Calculated properties

HSE06 on r2SCAN geometries predicts that an O atom (bonded to 4 In; 3.59 Å from the defect) at an O vacancy holding two H (charge +2; as one H on metal and a hydroxyl; the missing O was bonded to 1 In, 1 Ga and 2 Zn; nearest metals Ga at 1.9 Å, Zn at 2.1 Å, Zn at 2.5 Å, In at 2.6 Å and Ga at 3.5 Å) in amorphous InGaZnO4 (cooled at 3 K/ps) (remark: such values missed their lab check; a learned potential made the glass; includes a lasting rearrangement of the glass) has a ¹⁷O QCC (C_Q) of 1.82 MHz.
r2SCAN+rVV10 gives the Cl adatom on β-Si₃N₄(0001) bearing 6.0 NH₂ and 6.0 NH groups per nm² (adsorbate loading of 0.67 per nm²) (remark: a self-trapped state could be lower; the gap nearly closes, so it's sensitive to the cell and method) a d_min(H···Cl) for N-H···Cl hydrogen bonds donated by the surface of 2.24 Å.
r2SCAN+rVV10 predicts that HfCl4 adsorbed on a full inhibitor layer of 1,2,4-triazole (bound by triazole + OH* → C2H2N3* + H2O; 3.4 per nm²) on a-SiO₂ slab with 4.1 surface OH per nm² (1.45 nm² surface unit cell) (remark: one patch of a glass that a learned potential made; the slab has a lower form) has a shortest hafnium–nitrogen distance, from the molecule to an inhibitor of 2.40 Å, a z-position of the precursor Hf relative to the top heavy atom of the undisturbed layer of 0.6 Å and a Bader charge of the adsorbate of -0.09 e.
r2SCAN meta-GGA gives a Ga atom (bonded to 4 O at 1.82 to 1.90 Å) (the lower in coupling of 2 such) in amorphous form of Ga₂O₃ (no defects, quench #1) (remark: such values missed their lab check; a learned potential made the glass) a ⁷¹Ga quadrupole coupling constant (C_Q) of 16.6 MHz and a quadrupolar asymmetry parameter η_Q of 0.60.
RPBE predicts that a single Mo adatom on Rh(100) (remark: the same calculation in r2SCAN+rVV10 missed its lab check on metal adatoms) has an E_b of the adatom relative to the free atom (negative = bound) of -5.060 eV.
ωB97M-V//PBE0-D3(BJ) predicts that the gas-phase reaction TeMe(OMe) → TeMe + OMe (remark: not checked against measurements; spin-orbit coupling is treated only roughly) has a bond dissociation enthalpy at 298 K of 201.3 kJ mol⁻¹, a Gibbs energy change on reaction at 298 K and 1 bar of 158 kJ mol⁻¹, a Gibbs energy change on reaction at 500 K and 1 bar of 127 kJ mol⁻¹ and a Gibbs energy change on reaction at 700 K and 1 bar of 96 kJ mol⁻¹.
transition-state theory on rev-vdW-DF2//r2SCAN+rVV10 predicts that the reaction SiCl2(g) + CH3* → CH2(SiHCl2)* (insertion in a surface bond) at a surface Si atom at a step's edge on otherwise H-terminated 4H-SiC(0001̄) with bilayer steps (H bonded to a neighbouring Si, A = 2.62 nm² per cell) (remark: not checked against measurements) has a lg(r/s⁻¹) per free surface site, gas → TS, 1 Torr, 1100 °C of -3.8, a lg(r/s⁻¹) per free surface site, gas → TS, 1 Torr, 1350 °C of -2.8, a lg(r/s⁻¹) per free surface site, gas → TS, 1 Torr, 1600 °C of -2.1, a log10 of the rate coefficient in s⁻¹ for crossing the barrier out of the adsorbed state at 1100 °C of 5.1, a log10 of the rate coefficient in s⁻¹ for crossing the barrier out of the adsorbed state at 1350 °C of 6.3 and a log10 of the rate coefficient in s⁻¹ for crossing the barrier out of the adsorbed state at 1600 °C of 7.1.
transition-state theory on optB88-vdW//r2SCAN+rVV10 predicts that the reaction Mo(PhEt)2 → Mo(PhEt)* + PhEt* (Mo(PhEt)2 = bis(ethylbenzene)molybdenum) at a full inhibitor layer of acetylacetone (enol) (bound by Hacac → C5H7O2* + ½ H2; 3.4 per nm²), less one molecule per cell, on bare TiN(100) (1.78 nm² cell, gas at 10 Pa) (remark: not checked against measurements; from a constrained structure, not a true saddle; its electronic state is in doubt; the final products' energy is unknown; with estimated vibrations) has a log10 of the net rate per site in s⁻¹ at 150 °C, ignoring competing reactions of -55.4, a log10 of the net rate per site in s⁻¹ at 250 °C, ignoring competing reactions of -45.1 and a log10 of the net rate per site in s⁻¹ at 350 °C, ignoring competing reactions of -38.2.
DFT (PBEsol) predicts that V_W-mediated Mg_W diffusion in W (path: the lowest for long-range travel) (remark: this method missed its lab check) has a lowest principal value of the elastic dipole difference, saddle point minus orientation-averaged ground state (positive = expansive) of -4.0 eV, an intermediate principal value of the saddle-point elastic dipole tensor relative to the orientation-averaged ground state (positive = expansive) of 2.4 eV and a largest eigenvalue of ΔP_ij = P_ij(saddle) − ⟨P_ij(ground state)⟩ averaged over orientations (positive for lattice expansion) of 5.5 eV.
transition-state theory on optB88-vdW//r2SCAN+rVV10 gives the reaction O-H* + Ru(tmm)(CO)3 → O-Ru(CO)3(tmm·H)* (Ru(tmm)(CO)3 = tricarbonyl(trimethylenemethane)ruthenium) at a full inhibitor layer of butylphosphonic acid (bound by BuPO3H2 + OH* → PC4H10O3* + H2O; 5.4 per nm²) on a-Al₂O₃ slab with 7.2 surface OH per nm² (at a gas pressure of 10 Pa, in a 1.11 nm² simulation cell) (remark: not checked against measurements; a structure isn't fully relaxed; from a constrained structure, not a true saddle; one patch of a glass that a learned potential made; the final products' energy is unknown; the reference layer relaxed to a lower form; the slab has a lower form; with estimated vibrations) a log10 of the net rate per site in s⁻¹ at 150 °C, ignoring competing reactions of -158.9, a log10 of the net rate per site in s⁻¹ at 250 °C, ignoring competing reactions of -128.8 and a log10 of the net rate per site in s⁻¹ at 350 °C, ignoring competing reactions of -108.4.
r2SCAN + T-matrix and Boltzmann transport predicts that F on Si's site in diamond cubic Si in Fd-3m (charge +1, F relaxed off the site, no free-carrier scattering) (remark: this method missed its lab check on dopants that give free carriers; rough, as it's largely extrapolated to long waves; rough, as an atom is too loosely held to be harmonic) has a κ_L at room temperature with 1 × 10²¹ defects/cm³ of 13.7 W/m-K.
r2SCAN+rVV10 predicts that a freestanding HfO₂ membrane with (100) faces and 6 cation layers, derived from the monoclinic P21/c polymorph (3 H₂O adsorbed on each surface per 27 Å² cell) (remark: not checked against measurements; some molecules are loosely bound and turn easily; sensitive to the arrangement of H; the k-mesh can miss a band edge) has an electron affinity (E_vac − bulk E_C), higher-E_vac face of 3.18 eV and an E_ea relative to the bulk conduction-band edge (face with the lower vacuum energy) of 1.95 eV.
r2SCAN ΔSCF gives an O atom (neighbours Zn at 1.96 Å (which has 4 O), In at 2.10 Å (5 O), Ga at 2.14 Å (5 O), In at 2.16 Å (6 O)) in amorphous mixed oxide of indium, gallium and zinc in the atomic proportions 1:2:1 (no defects, quench #2) (remark: not checked against measurements; a learned potential made the glass) an O 1s chemical shift in binding energy, referenced to the average of all O sites in the defect-free film of -0.10 eV.
RPBE ΔSCF on r2SCAN+rVV10 geometries gives a Si atom (bonded to 3 N and C) of gaseous tris(dimethylamino)(methyl)silane (SiMe(NMe2)3) (isolated molecule) a binding energy E_b of the silicon 2p3/2 level with respect to the vacuum level on a scale anchored to one measured peak of 105.95 eV and a Si 2p3/2 binding energy shift relative to Si bonded to 4 H in gas-phase SiH₄ of -1.15 eV.
harmonic transition-state theory on rev-vdW-DF2 gives the H-transfer step from adsorbed SiH(CH₃)₂ to the Ru(0001) surface, SiH(CH₃)₂* → Si(CH₃)₂* + H* (remark: this method missed its lab check on barriers) a log10 of the reverse rate constant in s⁻¹ at 300 °C, per site at unit coverages of 12.3.
ωB97M-V//ωB97X-D3(BJ) gives gaseous WEtCl5 (name: pentachloro(ethyl)tungsten) (remark: not checked against measurements) an IE_v of 9.96 eV, an IE_ad (rearranged cation structure) of 7.11 eV and an E(neutral) − E(anion) with both at the neutral equilibrium geometry of 3.65 eV.